ωB97X-D3(BJ) gives gaseous RhCp(SMe2)⁻ (doublet, anion of: (cyclopentadienyl)(dimethyl sulfide)rhodium) a Hirshfeld partial charge on rhodium of -0.08 e, a Hirshfeld charge on the Cp ligand of -0.70 e, a Hirshfeld charge on the dimethyl sulfide ligand of -0.22 e, a Hirshfeld ρs(Rh) of 0.80, a Hirshfeld spin population of the cyclopentadienyl (Cp) group of 0.13 and a Hirshfeld spin population on the dimethyl sulfide ligand of 0.08.